Calculated properties

InGaS$_2$, 2D form, +2% biaxial strain in its plane by PET-MAD-S 1.6 (machine-learned potential) (remark: without LO-TO splitting) -> highest zone-center phonon 317 cm-1
Ge$_3$Si$_7$ in #44 by DFT-LDA -> calculated smallest direct gap 0.388 eV
yttrium oxytelluride in #139, -1% biaxial strain in the (001) plane by GW (G0W0 from PBE) -> calculated band gap 2.1 eV
gallium(II) sulfide in #166, -2.4% biaxial strain in the (0001) plane by r2SCAN+rVV10 -> energy relative to the unstrained cell 12.04 meV/atom, mean in-plane stress, positive in tension -3.884 GPa
ZrTiSi4 in Amm2, -0.5% uniaxial strain along [010] by DFT (PBEsol) -> density of states at the Fermi level 0.195 states/eV per atom, energy relative to the unstrained cell 0.252 meV/atom, uniaxial stress, positive in tension -1.056 GPa
V$_3$Zn$_3$B in #227 by DFT (PBE) -> volume 13 Å³/atom
GdRuNiSi$_2$ in #119, +1.5% uniaxial strain along [001] by DFT (PBE) -> lattice constant a 3.969 Å, lattice constant c 10.22 Å, density 7.697 g/cm³, mean distance to the nearest neighbour 2.507 Å, shortest distance from Si to its first shell of neighbours 2.364 Å, longest distance from Si to its first shell of neighbours 2.542 Å
Mg$_2$LiGe in #216 by RPBE (remark: doubtful) -> density of states within about 0.2 eV of the Fermi level 0.392 states/eV per atom, mean Fermi velocity 7.758 10⁵ m/s
Mn$_3$Ge in #221 by DFT (PBEsol) -> volume 12 Å³/atom
chalcopyrite MgSnAs$_2$ by PET-OMat-S (machine-learned potential) -> formation energy -0.3 eV/atom
In$_3$P$_2$As in #25 by GFN1-xTB (tight binding) -> bulk modulus 62 GPa
titanium dioxide in #152, on the lattice of SnO2 by DFT-LDA -> calculated smallest direct gap 3.750 eV [experimental value: unstrained TiO2 (anatase, I41/amd): smallest direct gap = 3.5 eV]